{"compound": "Si(111) bearing one H per top Si atom, following adsorption of 3.5 HF per nm²", "system": "removal of one surface atom as SiF3(g), 1.15 nm² cell", "method": "rev-vdW-DF2//r²SCAN+rVV10", "remark": "not checked against measurements; a rebuilt layer, which a real surface needn't reach; an upper bound", "E_rem, lowest value among the sites found, any ligands sourced from the surface [eV]": 3.25}
{"compound": "bare Cu(110) following hydrogen adsorption, 11.2 × 10¹⁴ cm⁻² H added", "system": "removal of one surface atom as CuH(g), 0.72 nm² cell", "method": "RPBE//r²SCAN+rVV10", "remark": "not checked against measurements; an upper bound", "E_rem, lowest value among the sites found, any ligands sourced from the surface [eV]": 2.74}
{"compound": "Si0.5Ge0.5(100)-(2×1), one H per dimer atom, with 1.6 H per nm² then replaced by Cl", "system": "removal of one surface atom as SiCl(g), 1.23 nm² cell", "method": "HSE06//r²SCAN+rVV10", "remark": "not checked against measurements; an upper bound; one random arrangement of the alloy", "E_rem, lowest value among the sites found, any ligands sourced from the surface [eV]": 5.54}
{"compound": "rearranged form of amorphous HfO2 with F, after adsorbing 6.7 HF per nm²", "system": "removal of one surface atom as H2O(g), 1.20 nm² cell", "method": "rev-vdW-DF2//r²SCAN+rVV10", "remark": "not checked against measurements; a rebuilt layer, which a real surface needn't reach; an upper bound; one patch of a glass that a learned potential made", "E_rem, lowest value among the sites found, any ligands sourced from the surface [eV]": 1.07}
{"compound": "initially bare Al(110), after adsorbing 1.1 I per nm²", "system": "removal of one surface atom as AlI(g), 0.90 nm² cell", "method": "rev-vdW-DF2//r²SCAN+rVV10", "remark": "not checked against measurements; an upper bound", "E_rem, lowest value among the sites found, any ligands sourced from the surface [eV]": 2.21}
{"compound": "initially bare amorphous Al2O3, after adsorbing 2.7 HF per nm²", "system": "removal of one surface atom as AlF3(g), 1.11 nm² cell", "method": "rev-vdW-DF2//r²SCAN+rVV10", "remark": "not checked against measurements; a rebuilt layer, which a real surface needn't reach; an upper bound; one patch of a glass that a learned potential made", "E_rem, lowest value among the sites found, any ligands sourced from the surface [eV]": 4.84}
{"compound": "initially bare Ge(100), with buckled dimers (p(2×2)), after adsorbing 6.3 O per nm²", "system": "removal of one surface atom as Ge(g), 1.28 nm² cell", "method": "RPBE//r²SCAN+rVV10", "remark": "not checked against measurements; a rebuilt layer, which a real surface needn't reach; an upper bound", "E_rem, lowest value among the sites found, any ligands sourced from the surface [eV]": 4.20}
{"compound": "SiO2(101) (α-cristobalite, 4.9 single silanols per nm² as prepared) after adsorption of HF to a coverage of 3.7 per nm²", "system": "removal of one surface atom as H2O(g), 1.63 nm² cell", "method": "rev-vdW-DF2//r²SCAN+rVV10", "remark": "not checked against measurements; an upper bound", "E_rem, lowest value among the sites found, any ligands sourced from the surface [eV]": 0.75}